compound & symmetry & functional & result \\
\hline
Ti$_{6}$PtBi$_{2}$ & P-62m & r2SCAN & electrons per atom (filled shells, Ti 3d) 3.0; band centre from the Fermi level (filled shells, Ti 3d) -1.54 eV; electrons per atom (filled shells, Pt 5d) 8.7; band centre from the Fermi level (filled shells, Pt 5d) -4.62 eV; electrons per atom (filled shells, Bi 6s) 1.6; band centre from the Fermi level (filled shells, Bi 6s) -12.04 eV \\
LaFe$_{2}$Al$_{2}$B & P4/mmm & r2SCAN & electrons per atom (filled shells, La 5d) 2.4; band centre from the Fermi level (filled shells, La 5d) -2.24 eV; electrons per atom (filled shells, La 4f) 0.1; band centre from the Fermi level (filled shells, La 4f) -1.76 eV; electrons per atom (filled shells, Fe 3d) 6.8; band centre from the Fermi level (filled shells, Fe 3d) -2.39 eV \\
Y$_{2}$Sc$_{2}$O & P4/mmm & r2SCAN & electrons per atom (filled shells, Y 4d) 2.2; band centre from the Fermi level (filled shells, Y 4d) -1.09 eV; electrons per atom (filled shells, Sc 3d) 1.6; band centre from the Fermi level (filled shells, Sc 3d) -1.00 eV; electrons per atom (filled shells, O 2p) 4.9; band centre from the Fermi level (filled shells, O 2p) -5.77 eV \\
LuCoC2 & Amm2 & r2SCAN & electrons per atom (filled shells, C 2p) 3.3; band centre from the Fermi level (filled shells, C 2p) -5.37 eV \\
Au$_{2}$ZnIn$_{2}$ & Pmmn & r2SCAN & electrons per atom (filled shells, Au 5d) 9.6; band centre from the Fermi level (filled shells, Au 5d) -5.24 eV; electrons per atom (filled shells, Zn 3d) 10; band centre from the Fermi level (filled shells, Zn 3d) -7.72 eV; electrons per atom (filled shells, In 5s) 1.3; band centre from the Fermi level (filled shells, In 5s) -5.89 eV \\
Cs2TcCl5F & I4mm & r2SCAN+rVV10 & electrons per atom (filled shells, Cs 5p) 6.0; band centre from the valence band top (filled shells, Cs 5p) -6.35 eV; electrons per atom (filled shells, Tc 4d) 5.0; band centre from the valence band top (filled shells, Tc 4d) -2.78 eV; electrons per atom (filled shells, Cl 3p) 5.5; band centre from the valence band top (filled shells, Cl 3p) -2.01 eV \\
CrIr$_{2}$Pd & R-3m & r2SCAN & electrons per atom (filled shells, Cr 3d) 4.9; band centre from the Fermi level (filled shells, Cr 3d) -2.36 eV; electrons per atom (filled shells, Ir 5d) 7.9; band centre from the Fermi level (filled shells, Ir 5d) -3.40 eV; electrons per atom (filled shells, Pd 4d) 9.3; band centre from the Fermi level (filled shells, Pd 4d) -2.87 eV \\
La$_{3}$Pd$_{7}$P$_{4}$ & C2/m & r2SCAN & electrons per atom (filled shells, La 5d) 2.0; band centre from the Fermi level (filled shells, La 5d) -3.14 eV; electrons per atom (filled shells, La 4f) 0.2; band centre from the Fermi level (filled shells, La 4f) -2.25 eV; electrons per atom (filled shells, Pd 4d) 9.2; band centre from the Fermi level (filled shells, Pd 4d) -3.31 eV \\
NbMo$_{2}$Se$_{4}$S$_{2}$ & R3m & r2SCAN+rVV10 & electrons per atom (filled shells, Nb 4d) 4.0; electrons per atom (filled shells, Mo 4d) 5.2; band centre from the Fermi level (filled shells, Mo 4d) -2.79 eV; electrons per atom (filled shells, Se 4p) 4.2; band centre from the Fermi level (filled shells, Se 4p) -3.30 eV; electrons per atom (filled shells, S 3p) 4.4 \\
C$_{13}$H$_{13}$BrO$_{3}$S & P-1 & r2SCAN+rVV10 & electrons per atom (filled shells, C 2p) 2.7; band centre from the valence band top (filled shells, C 2p) -5.02 eV; electrons per atom (filled shells, H 1s) 0.6; band centre from the valence band top (filled shells, H 1s) -5.26 eV; electrons per atom (filled shells, O 2p) 4.5; band centre from the valence band top (filled shells, O 2p) -5.08 eV \\
CsAgSb2Cl8 & P-1 & r2SCAN+rVV10 & electrons per atom (filled shells, Cs 5p) 6.0; band centre from the valence band top (filled shells, Cs 5p) -6.86 eV; electrons per atom (filled shells, Ag 4d) 9.9; band centre from the valence band top (filled shells, Ag 4d) -1.72 eV; electrons per atom (filled shells, Sb 5s) 1.9; band centre from the valence band top (filled shells, Sb 5s) -7.81 eV \\
RaICl & Pnma & r2SCAN+rVV10 & electrons per atom (filled shells, I 5p) 5.8; band centre from the valence band top (filled shells, I 5p) -0.90 eV; electrons per atom (filled shells, Cl 3p) 5.8; band centre from the valence band top (filled shells, Cl 3p) -2.06 eV \\